Computed values

Meep, on r2SCAN+U with the gap of HSE06 run on Ni2GeO4 in Fd-3m finished: wire-grid extinction ratio at 193 nm = 20.5 dB, wire-grid transmittance at 193 nm = 37 %
Meep, on r2SCAN+U with the gap of HSE06 run on H₆NaO₁₄S₂V₃ in R3̄m finished: wire-grid extinction ratio at 193 nm = 4.0 dB, wire-grid transmittance at 193 nm = 72 %